Simulation summary

GaAlO3 (R-3), (0001) slab, 17.7 Å film by BLYP (remark: doubtful: it includes the strain energy of another functional's geometry) => γ_surf 0.9 J/m^2
columbite-type SnO2, (1 0 0) slab, 4.8 Å film by MACE-MPA-0+D3(BJ) (machine-learned potential) => γ_surf 1.8 J/m^2
TaNb (Cmmm), (0 1 0) slab, 7.0 Å film by DFT (PBE) (remark: doubtful: it includes the strain energy of another functional's geometry) => γ_surf 2.2 J/m^2
alpha-quartz SiO2, (0001) slab, 12.9 Å film by DFT (PBEsol) (remark: doubtful: it includes the strain energy of another functional's geometry) => γ_surf 2.3 J/m^2 [experiment: SiO2 (quartz, P3121): mean surface energy = 0.78 J/m² (powder)]